[LAK with a full core hole on r2SCAN geometries] Ga-Zn-O in the amorphous phase (Ga:Zn at. ratio 1:1), O atom (neighbours Ga at 1.93 Å (which has 4 O), Zn at 1.94 Å (4 O), Ga at 2.00 Å (3 O), Zn at 2.07 Å (4 O); 1.7 Å from the defect) at an O vacancy (charge 0; the missing O was bonded to 2 Ga and 1 Zn; nearest metals Ga at 1.4 Å, Zn at 1.8 Å, Ga at 2.0 Å, Zn at 3.1 Å and Zn at 3.2 Å), broadening width 1 eV, energies corrected to reproduce the experimental peak in ZnO (remark: not checked against measurements; a learned potential made the glass): O K-edge σ_abs at peak 1 of 3 = 1.05 Mb, O K-edge XAS peak cross-section (peak 2 of 3) = 1.06 Mb, O K-edge XANES intensity at the top of peak 3 of 3 (as a cross section) = 0.54 Mb
[LAK with a full core hole on r2SCAN geometries] Ga2O3 in the amorphous state, O atom (neighbours Ga at 1.81 Å (which has 4 O), Ga at 1.86 Å (5 O), Ga at 2.08 Å (4 O); 2.18 Å from the defect) at an O vacancy (charge 0; the missing O was bonded to 3 Ga; nearest metals Ga at 1.4 Å, Ga at 1.7 Å, Ga at 2.3 Å, Ga at 3.0 Å and Ga at 3.6 Å), broadening width 1 eV, energies corrected to reproduce the experimental peak in ZnO (remark: not checked against measurements; a learned potential made the glass): O K-edge σ_abs at peak 1 of 3 = 0.88 Mb, O K-edge XAS peak cross-section (peak 2 of 3) = 0.83 Mb, O K-edge XANES intensity at the top of peak 3 of 3 (as a cross section) = 0.38 Mb
[r2SCAN with half a core hole] amorphous In-Ga-Zn oxide (In:Ga:Zn = 1:4:1), O atom (neighbours Ga at 1.91 Å (which has 4 O), Zn at 1.98 Å (4 O), In at 2.12 Å (6 O), In at 2.24 Å (5 O)), defect-free, quenched sample 7, 1 eV broadening, energy scale calibrated to ZnO's measured peak (remark: not checked against measurements; a learned potential made the glass): O K-edge σ_abs at peak 1 of 3 = 0.95 Mb, O K-edge XAS peak cross-section (peak 2 of 3) = 0.98 Mb, O K-edge XANES intensity at the top of peak 3 of 3 (as a cross section) = 1.31 Mb
[r2SCAN with a full core hole] amorphous mixed oxide of indium, gallium and zinc in the atomic proportions 2:1:2, mean spectrum of 56 random O atoms, no defects present, broadening width 1 eV, energy scale anchored to the peak measured in ZnO (remark: not checked against measurements; a learned potential made the glass): height of the only peak in the O K-edge absorption cross-section = 0.92 Mb
[r2SCAN with half a core hole] amorphous In-Ga oxide (In:Ga = 1:2), mean spectrum of 8 random O atoms, defect-free, quenched sample 2, 1 eV broadening, energy scale calibrated to ZnO's measured peak (remark: not checked against measurements; a learned potential made the glass): O K-edge σ_abs at peak 1 of 2 = 0.91 Mb, O K-edge XAS peak cross-section (peak 2 of 2) = 0.87 Mb
[r2SCAN with half a core hole] amorphous InGaZnO4 of low density (5.53 g/cm³), O atom (neighbours Ga at 1.84 Å (which has 4 O), Zn at 1.96 Å (4 O), In at 2.16 Å (5 O), Zn at 2.18 Å (5 O)), defect-free, quenched sample 6, 1 eV broadening, energy scale calibrated to ZnO's measured peak (remark: not checked against measurements; a learned potential made the glass): O K-edge σ_abs at peak 1 of 2 = 1.47 Mb, O K-edge XAS peak cross-section (peak 2 of 2) = 0.56 Mb
[r2SCAN with half a core hole] In-Zn-O in the amorphous phase (In:Zn at. ratio 5:1), O atom (neighbours Zn at 1.95 Å (which has 4 O), In at 2.14 Å (6 O), In at 2.15 Å (5 O), In at 2.47 Å (6 O)), defect-free, melt-quenched sample 1, broadened by 1 eV, energy scale aligned to the experimental peak of ZnO (remark: not checked against measurements; a learned potential made the glass): O K-edge σ_abs at peak 1 of 3 = 1.22 Mb, O K-edge XAS peak cross-section (peak 2 of 3) = 0.78 Mb, O K-edge XANES intensity at the top of peak 3 of 3 (as a cross section) = 0.79 Mb
[r2SCAN with half a core hole] amorphous Ga-Zn oxide (Ga:Zn = 2:1), O atom (neighbours Ga at 1.84 Å (which has 4 O), Ga at 1.89 Å (3 O), Zn at 2.05 Å (4 O); 2.44 Å from the defect) at an O vacancy (charge 0; the missing O was bonded to 2 Ga and 1 Zn; nearest metals Ga at 1.4 Å, Ga at 1.7 Å, Zn at 2.1 Å, Ga at 3.5 Å and Ga at 3.8 Å), 1 eV broadening, energy scale calibrated to ZnO's measured peak (remark: not checked against measurements; a learned potential made the glass): O K-edge σ_abs at peak 1 of 4 = 1.00 Mb, O K-edge XAS peak cross-section (peak 2 of 4) = 0.94 Mb, O K-edge XANES intensity at the top of peak 3 of 4 (as a cross section) = 0.86 Mb, peak absorption cross section σ_peak at the oxygen K edge (4th peak out of 4) = 0.66 Mb
[r2SCAN with half a core hole] amorphous mixed oxide of indium, gallium and zinc in the atomic proportions 2:3:1, O atom (of a hydroxyl; neighbours In at 2.18 Å (which has 6 O), In at 2.35 Å (6 O), In at 2.36 Å (6 O); H at 0.974 Å; 0.97 Å from the defect) at interstitial H (charge +1; as a hydroxyl; nearest metals In at 2.7 Å, In at 2.8 Å, In at 2.9 Å, In at 2.9 Å and In at 3.0 Å), broadening width 1 eV, energies corrected to reproduce the experimental peak in ZnO (remark: not checked against measurements; a learned potential made the glass): O K-edge σ_abs at peak 1 of 4 = 0.81 Mb, O K-edge XAS peak cross-section (peak 2 of 4) = 0.99 Mb, O K-edge XANES intensity at the top of peak 3 of 4 (as a cross section) = 1.45 Mb, peak absorption cross section σ_peak at the oxygen K edge (4th peak out of 4) = 0.68 Mb
[LAK with a full core hole on r2SCAN geometries] amorphous In-Ga-Zn oxide (In:Ga:Zn = 1:3:2), mean spectrum of 8 random O atoms, defect-free, quenched sample 8, 1 eV broadening, energy scale calibrated to ZnO's measured peak (remark: not checked against measurements; a learned potential made the glass): O K-edge σ_abs at peak 1 of 3 = 1.04 Mb, O K-edge XAS peak cross-section (peak 2 of 3) = 0.88 Mb, O K-edge XANES intensity at the top of peak 3 of 3 (as a cross section) = 0.36 Mb
[r2SCAN with half a core hole] amorphous In-Ga oxide (In:Ga = 3:1), O atom (neighbours Ga at 1.91 Å (which has 4 O), Ga at 2.07 Å (5 O), In at 2.23 Å (5 O), In at 2.24 Å (7 O)), defect-free, quenched sample 5, 1 eV broadening, energy scale calibrated to ZnO's measured peak (remark: not checked against measurements; a learned potential made the glass): O K-edge σ_abs at peak 1 of 2 = 1.30 Mb, O K-edge XAS peak cross-section (peak 2 of 2) = 0.83 Mb
[LAK with a full core hole on r2SCAN geometries] Ga-Zn-O in the amorphous phase (Ga:Zn at. ratio 1:5), O atom (neighbours Zn at 1.91 Å (which has 4 O), Zn at 1.92 Å (4 O), Zn at 2.06 Å (4 O), Zn at 2.08 Å (5 O)), defect-free, melt-quenched sample 5, broadened by 1 eV, energy scale aligned to the experimental peak of ZnO (remark: not checked against measurements; a learned potential made the glass): O K-edge σ_abs at peak 1 of 2 = 0.94 Mb, O K-edge XAS peak cross-section (peak 2 of 2) = 0.79 Mb